Simulation summary

Crystal & Space group & System & Method & Surface energy [J/m^2] \\
\hline
Hf2Ni9Ge & P4/mmm & (100) surface, non-spin-polarized & DFT (r2SCAN) & 2.45 \\
Ti3Fe3GaSi2 & P-62m & (20-21) surface & DFT (r2SCAN) & 2.22 \\
Zr3O3N2 & Cmcm & (110) surface & DFT (r2SCAN) & 1.10 \\
Ni2Pd4CuAg & P4/mmm & (001) surface & DFT (r2SCAN) & 1.32 \\